First-principles data

| Crystal | Space group | Case | Theory | Remark | Result |
|---|---|---|---|---|---|
| aqueous [Zr(C$_3$H$_7$NO$_2$)(OH)$_4$(H$_2$O)] complex | - | octahedral, singlet, ligand bound by 1 carboxyl O, protonated at amine N; ligand, in any protonation state: β-alaninate | ωB97M-V/SMD//B3LYP-D4 with 12 explicit outer waters | - | total intrinsic atomic orbital charge on the outer waters -0.18 e |
| SiHI* dissociation to SiI* + H* on the CoSi$_2$(110) surface exposing both Co and Si | - | - | harmonic transition-state theory on optB88-vdW//rev-vdW-DF2 | the same calculation in rev-vdW-DF2 missed its lab check on barriers | log10 of the forward rate constant in s⁻¹ (200 °C) 9.9; log10 of the forward rate constant in s⁻¹ (300 °C) 10.5; log10 of the forward rate constant in s⁻¹ (400 °C) 10.8; log10 of the backward rate constant in s⁻¹ (300 °C, per site at unit coverages) 8.2 |
| non-crystalline Ga$_2$O$_3$ | - | O atom (bonded to 3 Ga; 3.29 Å from the defect) at an O vacancy holding two H (charge +2; as one H on metal and a hydroxyl; the missing O was bonded to 3 Ga; nearest metals Ga at 1.7 Å, Ga at 2.1 Å, Ga at 2.9 Å, Ga at 3.3 Å and Ga at 3.4 Å) | LAK on r2SCAN geometries | such values missed their lab check; a learned potential made the glass | quadrupole coupling C_Q of ¹⁷O 2.95 MHz |
| a single H adatom on Nb(110) | - | - | RPBE | the same calculation in r2SCAN+rVV10 missed its lab check on barriers | hopping diffusion barrier in the easiest direction 0.252 eV |
| (2×1)-reconstructed Ge(100) surface with each dimer atom capped by a single H | - | etch step (*Ge)2(*GeH)Ge• + Br2(g) → (*Ge)2(*GeH)GeBr + Br(g) (the dangling bond taking Br from Br2), supercell cross-section 1.28 nm² | rev-vdW-DF2//r2SCAN+rVV10 | r2SCAN+rVV10 missed its lab check on barriers; no saddle was found; other bonds change too; semilocal DFT tends to lower or remove radicals' barriers | overall barrier (largest rise from any state to a later one, desorption included) 1.33 eV |
| isolated slab with 6 metal-atom layers built from bulk P21/c Hf$_{0.5}$Zr$_{0.5}$O$_2$ in the (001) orientation | - | Hf–Zr plane-alternated film, 2×1 periodicity, bare, 2 Sc_Hf and 1 V_O per cell of area 53 Å², dopants in the second cation layer on the lower-vacuum-level side of the undoped film | r2SCAN on r2SCAN+rVV10 geometries | not checked against measurements | solution energy (taking up bixbyite Sc2O3 and giving off monoclinic HfO2) 0.535 eV per Sc; change on doping in the vacuum-level step (face with the higher vacuum level before doping minus face with the lower vacuum level before doping) -0.43 eV |
| solution-phase equilibrium [CeCl2(H2O)6]²⁺ ⇌ [CeCl2(OH)(H2O)4]⁺ + H⁺ + H2O (solvent: water) | - | - | LC-ωPBE-D3(BJ)/SMD//B3LYP-D4 with no outer waters and a literature proton hydration energy | the same calculation in ωB97M-V/SMD missed its lab check; the method's mean absolute error on like measurements is 4.1 log units | pKa at 25 °C -7.0 |
| the gas-phase dissociative ionization e⁻ + Hf(NMe2) → Hf + NMe2⁺ (rearranged) + 2 e⁻ | - | - | r2SCAN-D4//ωB97X-D3(BJ) | not checked against measurements; an atom's spin-orbit lowering may be too small | thermochemical threshold energy at 0 K 9.84 eV |
| amorphous ternary oxide containing gallium and zinc in a mole ratio of 1 to 5 | - | O atom (bonded to 1 Ga and 2 Zn; 2.82 Å from the defect) at an O vacancy holding two H (charge 0; as two H on metals; the missing O was bonded to 1 Ga and 3 Zn; nearest metals Zn at 1.6 Å, Ga at 2.0 Å, Zn at 2.2 Å, Zn at 2.3 Å and Ga at 3.3 Å) | LAK on r2SCAN geometries | such values missed their lab check; a learned potential made the glass | quadrupole coupling C_Q of ¹⁷O 4.49 MHz |
| fluorinated α-Al$_2$O$_3$ (0001) surface with an F coverage of 10.2 nm⁻² | - | reaction Al* + F* + CH4(g) → Al(CH3)* + HF(g) at a top Al atom (originally bonded to 3 F and 3 O), with surface reconstruction, 1.37 nm² surface cell | rev-vdW-DF2//r2SCAN+rVV10 | not checked against measurements; a state may be metastable; the surface has many rebuilt forms, and lower ones may exist | reaction energy of the ligand's uptake 1.84 eV |
| bare Ta(110) | - | ordered monolayer of the carboxylic acid C12H24O3 (R-COOH → RCOO* + ½ H2, R = 11-hydroxyundecyl), 5.21 molecules per nm², 2 per cell | optB88-vdW on rev-vdW-DF2 geometries | not checked against measurements; a carboxylate has bent over, and binds through its carbon too | reaction energy per molecule (from the uncoated surface and the gas, negative if favourable) -4.49 eV |
| zinc-blende GaAs | F-43m | Os on Ga's site, charge 0, spin 1/2, about C3v symmetry, nucleus: As with 4 Ga at 2.45 to 2.46 Å, 6.24 Å from the atom with the most spin, mean of 3 alike | HSE06 hybrid DFT | sensitive to the k-mesh | quadrupole coupling eQVzz/h of ⁷⁵As 6.07 MHz; field-gradient asymmetry η 0.36; net spin on the atom (in its Voronoi cell) 0.018 electrons; net s spin on the atom (in its PAW sphere) 0.003 electrons; net p spin on the atom (in its PAW sphere) 0.008 electrons |
| tetragonal (P42/nmc) HfO2 with Al on 6.25% of the cation sites and Mo on 3.12% of the cation sites | - | stress-free, one quasi-random Hf29Al2MoO64 cell | r2SCAN+rVV10 | this method missed its lab check; the tetragonal cell is distorted, and is tetragonal only on average; functionals disagree widely | mean static permittivity (at fixed strain) 31.4; lowest principal static permittivity (at fixed strain) 16.9; middle principal static permittivity (at fixed strain) 30.4; highest principal static permittivity (at fixed strain) 46.9 |
| shorted FeCAP made of (001)-oriented Pca21 Hf$_{0.5}$Zr$_{0.5}$O$_2$ and (111)-oriented, vanadium-terminated VN electrodes | - | 8 cation planes thick, ordered alloy, rock-salt VN strained to fit the film, abrupt single-domain model, polarization counted from cubic fluorite, polarized from bottom to top, with one O moved from the film's outermost layer into the electrode at the top interface, one per 79 Å², neutral cell | LDA on r2SCAN+rVV10 geometries | the same calculation in r2SCAN+rVV10 missed its lab check; an electrode reconstructed; the vacancy moved or changed its form; the defect may be spread over several sites; includes a change in the film far from the defect | energy to move that O into the electrode 1.43 eV |
| IrSi | Pnma, #62 | In impurity, chemical-potential range limited by precipitation of the pure elements or by vacancies forming spontaneously, without other compounds as competing phases | r2SCAN meta-GGA | not checked against measurements | equilibrium activation energy of diffusion as an interstitial, from its most stable site (Ir-rich) 4.59 eV; equilibrium activation energy of diffusion as an interstitial, from its most stable site (Si-rich) 4.68 eV |
| amorphous SiO2 with 1.4 free OH per nm² | - | etch step (*O)2Si(OH)2 + H2O(g) + H2O(g) → (*O)Si(OH)3 + *OH + H2O(g) (H2O breaking the Si-O back bond, with a second H2O as the proton's relay; once the site has reacted with 1 H2O), at the Si that starts bonded to O at 1.61, O at 1.62, O at 1.63 and O at 1.63 Å, whose 1.63 Å bond breaks, 1.45 nm² cell | r2SCAN+rVV10 | one patch of a glass that a learned potential made; one site of one small amorphous model; the surface is metastable, as it has a lower form | zero-point correction to the activation barrier (from the adsorbed state) 0.03 eV; zero-point correction to the transition-state energy (relative to the separated reactants) 0.25 eV; zero-point correction to the co-adsorption energy of both molecules before reaction 0.22 eV; zero-point correction to the reaction energy (from the separated reactants to the separated products) 0.09 eV |
| initially bare Si(111)-(2×2) adatom–rest-atom surface after adsorption of 0.7 HCl per nm² | - | 1.53 nm^2 surface supercell | r2SCAN+rVV10 | a rebuilt layer, which a real surface needn't reach; from a provisional projection | mean H-Si ICOHP (added H bonded to 1 Si) -5.96 eV; mean H-Si bond order ICOBI (added H bonded to 1 Si) 0.94 |
| baddeleyite-type HfO$_2$ | - | interstitial iridium, defect charge 0, electron spin 1/2, point symmetry ~C1 | DD-PBE0 on HSE06 geometries | this charge is never the stable one | net spin on all the Hf atoms 0.08 electrons; net spin on all the Ir atoms 0.57 electrons; net spin on all the O atoms 0.35 electrons |
| amorphous 3:1:2 indium-gallium-zinc oxide | - | O atom (bonded to 1 In and 2 Ga; 2.69 Å from the defect) at an O vacancy holding one H (charge -1; as H on metal; the missing O was bonded to 1 In and 2 Zn; nearest metals Zn at 1.8 Å, In at 1.9 Å, Zn at 1.9 Å, In at 3.1 Å and Ga at 3.5 Å) | HSE06 on r2SCAN geometries | such values missed their lab check; a learned potential made the glass; it may ionize in a larger cell; metals trap two of the electrons, and in HSE06 such forms are almost never as stable as charge +1 | quadrupole coupling C_Q of ¹⁷O 4.79 MHz |
| Br-substituted SrO-terminated tetragonal SrTiO$_3$(001), initially bare, with 2.5 O per nm² each swapped for 2 Br | - | 1.21 nm^2 surface supercell | r2SCAN+rVV10 | a rebuilt layer, which a real surface needn't reach | highest occupied level of the slab's upper half (relative to vacuum) -6.98 eV; lowest unoccupied level of the slab's upper half (relative to vacuum) -4.58 eV |
| the reactant complex of the gas-phase protolysis Sc(MeCp)3 + CH3OH → Sc(CH3O)(MeCp)2 + MeCpH | - | singlet; MeCpH: 1-methylcyclopentadiene | ωB97X-D3(BJ) | - | Sc-C distance (bond that the reaction breaks) 2.45 Å; Sc-C Mayer bond order (bond that the reaction breaks) 0.79; H-O distance (bond that the reaction breaks) 1.00 Å; H-O Mayer bond order (bond that the reaction breaks) 0.79; Sc-O distance (bond that the reaction forms) 2.21 Å; Sc-O Mayer bond order (bond that the reaction forms) 0.40 |
| F-43m GaSb with [Be_Ga] = 1.1×10²¹ cm⁻³ (6.25% of Ga sites) | - | neutral dopants in a periodic supercell, lattice constants fixed at the undoped r2SCAN+rVV10 values, without SOC | HSE06 on r2SCAN geometries | this method missed its lab check | computed change in the band gap on doping (between the host-like band edges) 0.047 eV |
| gaseous HfCl2(OMe)2 | - | name: dichlorodimethoxohafnium | binary-encounter-Bethe (BEB) theory on Hartree-Fock orbitals with an ωB97M-V threshold | not checked against measurements | total electron-impact ionization cross section at 12 eV 0.125 Å²; total electron-impact ionization cross section at 15 eV 1.76 Å² |
| the reaction Al(C2H5)3Cl* → Al(C2H5)2Cl* + C2H5* on Al-terminated NiAl(100) | - | - | rev-vdW-DF2 | this method missed its lab check | activation barrier from the adsorbed reactant 0.31 eV |
| reaction Ti(C6H6)* → Ti* + C6H6* on Si/Ti-terminated C54-TiSi2(131) (axes a < b < c) | - | - | rev-vdW-DF2 | this method missed its lab check; a much lower path may exist; only an estimate, as no saddle converged | activation barrier from the adsorbed reactant 1.67 eV |
| bare Co(0001) surface | - | C atom (in C6H6N; bonded to H and 2 C, and to Co of the surface; one of 2 alike) of the adsorbed product of the step aniline → NHPh* + H* (aniline dissociates at a bond to H), adsorbed at an areal density of 1.19/nm² | r2SCAN ΔSCF on r2SCAN+rVV10 geometries | not checked against measurements; the product may have lower forms | core-level C 1s binding-energy shift (relative to C bonded to H and 2 C in gaseous aniline, C-C 1.39 to 1.40 Å, after adding the adsorbate-free surface's work function) -0.54 eV; initial-state part of the C 1s shift (relative to C bonded to H and 2 C in gaseous aniline, C-C 1.39 to 1.40 Å, after adding the adsorbate-free surface's work function) 2.29 eV; final-state (screening) part of the C 1s shift (relative to C bonded to H and 2 C in gaseous aniline, C-C 1.39 to 1.40 Å, after adding the adsorbate-free surface's work function) -2.83 eV |
| amorphous 2:3:1 indium-gallium-zinc oxide | - | In atom (bonded to 5 O; to 6 O without the defect; 2.45 Å from the defect) at an O vacancy holding one H (charge -1; as H on metal; the missing O was bonded to 1 In, 1 Ga and 2 Zn; nearest metals Zn at 1.8 Å, Zn at 1.9 Å, Ga at 2.1 Å, In at 2.4 Å and In at 3.4 Å) | r2SCAN meta-GGA | not checked against measurements; a learned potential made the glass; metals trap two of the electrons, and in HSE06 such forms are almost never as stable as charge +1; without the cell's charged background, about 0.2 eV higher per unit of positive charge; with the core hole its sign may differ | initial-state In 1s binding-energy shift (relative to its element's mean in the defect-free film) 0.18 eV; initial-state In 1s binding-energy shift (relative to the same atom without the defect) -0.29 eV |
| h-BN | - | beryllium incorporated on the boron sublattice next to a vacant nitrogen site, at the measured lattice, charge -1, spin 1/2, about C2v symmetry, nucleus: Be with 2 N at 1.58 Å, part of the defect, 2.23 Å from the atom with the most spin | HSE06 hybrid DFT | - | principal ⁹Be hyperfine value (smallest in size) -0.65 MHz; principal ⁹Be hyperfine value (middle in size) 1.17 MHz; principal ⁹Be hyperfine value (largest in size) 1.97 MHz |
| single In_ad on clean NiSi(010) (standard Pnma setting, b shorter than a and c) | - | - | rev-vdW-DF2 | the same calculation in r2SCAN+rVV10 missed its lab check on barriers; probably depends on the cell's size; the thin slab distorts; the surface is metastable, as it has a lower form | hopping diffusion barrier in the easiest direction 0.430 eV; hopping diffusion barrier in the second easiest direction 0.578 eV |
| clean palladium (111) surface | - | ordered monolayer of the amine C12H27N (R-NH2 → RNH2*, R = dodecyl), 4.36 × 10¹⁴ molecules/cm², 2 per cell | BEEF-vdW on rev-vdW-DF2 geometries | this kind of calculation missed its lab check; r2SCAN+rVV10's magnetism here may be an artefact; such changes were mostly too negative | change in work function on coating -2.87 eV |
| cubic Y2O3 | Ia-3 | Al on Y's site next to Hf on Y's site, charge 0, spin 1/2, on the Y site with 6 O at a mean 2.28 Å and the Y site with 6 O at a mean 2.28 Å, about C1 symmetry, nucleus: Al with 4 O at 1.81 to 1.88 Å, part of the defect, 3.37 Å from the atom with the most spin | PBEsol on HSE06 geometries | the isotropic part lacks core polarization | isotropic ²⁷Al hyperfine coupling a 23.3 MHz; axial ²⁷Al hyperfine coupling b (A∥ = a + 2b) 0.38 MHz |
| amorphous In-Ga oxide (In:Ga = 1:1) | - | Ga atom (bonded to 4 O; 3.58 Å from the defect) at an O vacancy (charge +2; the missing O was bonded to 2 In and 1 Ga; nearest metals In at 2.1 Å, In at 2.7 Å, Ga at 3.0 Å, Ga at 3.0 Å and Ga at 3.2 Å) | r2SCAN meta-GGA | such values missed their lab check; a learned potential made the glass; includes a lasting rearrangement of the glass | quadrupole coupling C_Q of ⁷¹Ga -16.6 MHz; field-gradient asymmetry η 0.73 |